DFT results

DFT (r2SCAN) gives the 18 non-hydroxyl O atoms (those within 4 Å of the defect) at an O vacancy holding two H (charge +2; as one H on metal and a hydroxyl; the missing O was bonded to 3 In and 1 Ga; nearest metals In at 2.1 Å, In at 2.2 Å, Ga at 2.3 Å, In at 2.4 Å and Ga at 3.4 Å) in InGaZnO4 in the amorphous state (remark: not checked against measurements; a learned potential made the glass; without the cell's charged background, about 0.2 eV higher per unit of positive charge) a mean O 1s ΔBE (initial state, same atoms, defective minus defect-free) of 0.07 eV.

DFT (r2SCAN) gives the 11 O atoms (those within 4 Å of the defect) at interstitial H (charge -1; as H on metal; nearest metals Zn at 1.6 Å, Zn at 1.8 Å, Zn at 2.8 Å, Zn at 3.2 Å and Ga at 3.3 Å) in amorphous oxide of Ga and Zn in the atomic ratio 1:2 (remark: not checked against measurements; a learned potential made the glass; usually not the lowest form at this charge; includes a lasting rearrangement of the glass; without the cell's charged background, about 0.2 eV higher per unit of positive charge) a mean O 1s ΔBE (initial state, same atoms, defective minus defect-free) of -0.17 eV.

PBEsol on HSE06 geometries gives the model's 22 O atoms bonded to four Ga in the β-Ga2O3 in a stack of amorphous SiO2 on β-Ga2O3(010) (remark: atoms' shifts narrowly missed their lab check; one small model of the interface) a mean initial-state O 1s binding-energy shift (relative to the mean line inside the β-Ga2O3) of 0.22 eV, a lowest initial-state O 1s binding-energy shift (relative to the mean line inside the β-Ga2O3) of -0.09 eV and a highest initial-state O 1s binding-energy shift (relative to the mean line inside the β-Ga2O3) of 0.63 eV.

DFT (r2SCAN) gives the 10 O atoms (those within 4 Å of the defect) at interstitial H (charge -1; as H on metal; nearest metals Zn at 1.6 Å, Zn at 1.7 Å, Ga at 2.8 Å, Zn at 3.3 Å and Ga at 3.3 Å) in amorphous In-Ga-Zn oxide (In:Ga:Zn = 2:1:2) (remark: not checked against measurements; a learned potential made the glass; usually not the lowest form at this charge; without the cell's charged background, about 0.2 eV higher per unit of positive charge) a mean O 1s ΔBE (initial state, same atoms, defective minus defect-free) of 0.04 eV.

DFT (r2SCAN) gives the 14 O atoms (those within 4 Å of the defect) at an O vacancy (charge 0; the missing O was bonded to 1 Ga and 2 Zn; nearest metals Ga at 1.6 Å, Zn at 1.7 Å, Zn at 1.8 Å, In at 3.0 Å and Ga at 3.4 Å) in a-InGaZnO (In:Ga:Zn = 5:1:3) (remark: not checked against measurements; a learned potential made the glass) a mean O 1s ΔBE (initial state, same atoms, defective minus defect-free) of -0.04 eV.

DFT (r2SCAN) predicts that the 14 O atoms (those within 4 Å of the defect) at an O vacancy holding one H (charge +1; as H on metal; the missing O was bonded to 1 In, 2 Ga and 1 Zn; nearest metals Ga at 2.0 Å, Ga at 2.2 Å, Zn at 2.2 Å, In at 2.6 Å and Ga at 2.9 Å) in a-InGaZnO (In:Ga:Zn = 2:3:1) (remark: not checked against measurements; a learned potential made the glass; includes a lasting rearrangement of the glass; without the cell's charged background, about 0.2 eV higher per unit of positive charge) has a mean O 1s ΔBE (initial state, same atoms, defective minus defect-free) of 0.39 eV.

DFT (r2SCAN) predicts that the 12 O atoms (those within 4 Å of the defect) at an O vacancy (charge +2; the missing O was bonded to 4 In; nearest metals In at 2.1 Å, In at 2.2 Å, In at 2.3 Å, In at 2.3 Å and In at 3.4 Å) in amorphous oxide of In and Zn in the atomic ratio 5:1 (remark: not checked against measurements; a learned potential made the glass; includes a lasting rearrangement of the glass; without the cell's charged background, about 0.2 eV higher per unit of positive charge) has a mean O 1s ΔBE (initial state, same atoms, defective minus defect-free) of 0.11 eV.

DFT (r2SCAN) gives the 16 O atoms (those within 4 Å of the defect) at an O vacancy holding one H (charge +1; as H on metal; the missing O was bonded to 3 In and 1 Zn; nearest metals Zn at 2.2 Å, In at 2.2 Å, In at 2.3 Å, In at 2.3 Å and Zn at 3.4 Å) in amorphous oxide of In and Zn in the atomic ratio 2:1 (remark: not checked against measurements; a learned potential made the glass; without the cell's charged background, about 0.2 eV higher per unit of positive charge) a mean O 1s ΔBE (initial state, same atoms, defective minus defect-free) of -0.06 eV.